First-principles data

Task: estimate the HISS+SOC result for ordered W$_{0.5}$Mo$_{0.5}$S$_{1.5}$Se$_{0.5}$ in No. 26.
Answer: theoretical band gap E$_{g}$ 1.6 eV

Task: estimate the DFT-PBEsol result for a (110) slab of Ti$_{3}$Co$_{2}$ in No. 123 (6.2 Å thick film).
Answer: E$_{surf}$ 2.0 J/m²

Q: What does WC give for a neutral Ga vacancy (12-fold site) in CaPdGa$_{11}$ in No. 2 (26 atoms per supercell, pure elements as reference) (remark: doubtful: it includes the strain energy of another functional's geometry)?
A: The defect formation energy is 0.2 eV.

Q: What does DFT-r2SCAN give for Ni-site Cu (next to 3 Fe and 9 Ni) in FeNi$_{4}$ in No. 166 (site fraction 1/28)?
A: The cell parameter a is 2.479 angstrom, the c-axis lattice parameter is 30.46 angstrom, the mean distance between the dopant and its 12 nearest neighbours is 2.497 angstrom and the relative variation of the volume per atom is 0.278 %.

Task: estimate the DFT-r2SCAN result for a (010) slab of Zr$_{2}$CoSi in No. 26 (15.9 Å thick film).
Answer: average nearest-neighbour interatomic distance 2.517 angstrom, vertical distance between the film's topmost and bottommost nuclei 14.55 angstrom and minimum interatomic distance 2.249 angstrom

Task: estimate the r2SCAN+rVV10 result for Hg substituting for In (next to 4 As) in In2Al5P2As5 in Cm (1 in 6) (remark: doubtful).
Answer: substitution energy 1.5 eV

Task: estimate the DFT-PBEsol result for a (100) slab of Ca$_{2}$Pd$_{3}$ in No. 127 (3.5 Å thick film).
Answer: average DOS within approximately ±0.2 eV of the Fermi level 0.448 states/eV per atom

Task: estimate the DFT-HSE06 result for Se substituting for S (site 3 of 3) in La3TiAlS7 in P63 (1 in 14).
Answer: total magnetization of the cell 4 μ_B and maximum spin magnetic moment on a single atom 1.463 μ_B

Task: estimate the r2SCAN+D3(BJ) result for N-site As in Zn$_{4}$P$_{6}$N$_{12}$Se in No. 217 (site fraction 1/24).
Answer: theoretical width of the largest electronic gap close to E$_{F}$ 3.606 eV and theoretical energy gap between occupied and unoccupied states 3.606 eV

Task: estimate the DFT-r2SCAN result for Rb2ZnAsH in P21/m.
Answer: E$_{f}$ -0.5 eV per atom

Task: estimate the optB88-vdW result for ordered W$_{0.5}$Mo$_{0.5}$ in No. 67.
Answer: average DOS within approximately ±0.2 eV of the Fermi level 0.570 states/eV per atom and ⟨v$_{F}$⟩ 7.056 10⁵ m/s

Task: estimate the DFT-r2SCAN result for a (10$\bar{1}$0)-oriented film of VNi$_{3}$ (roughly 8 Å in thickness, outermost Ni sites occupied by Cu).
Answer: average DOS within approximately ±0.2 eV of the Fermi level 0.698 states/eV per atom

Q: What does rev-vdW-DF2 give for a neutral Cd vacancy (site 5 of 6) in ordered CdSe$_{0.5}$Te$_{0.5}$ in No. 25 (24 atoms per supercell, pure elements as reference) (remark: doubtful: it includes the strain energy of another functional's geometry)?
A: The defect formation energy is 2.3 eV.

Task: estimate the r2SCAN+SOC result for Pd-site Zn (site 1 of 2) in D022 TaPd$_{3}$ (site fraction 1/27) (remark: doubtful: it includes the strain energy of another functional's geometry).
Answer: substitution energy 0.3 eV

Task: estimate the DFT-HSE06 result for a (110) slab of MnFe$_{2}$Ga in No. 225 (6.0 Å thick film) (remark: not the ground state).
Answer: net spin moment 2.3 μB per atom

Task: estimate the DFT-HSE06 result for a (010) slab of LaPdCuSn$_{2}$ in No. 11 (13.4 Å thick film) (remark: doubtful: it includes the strain energy of another functional's geometry).
Answer: E$_{surf}$ 1.1 J/m²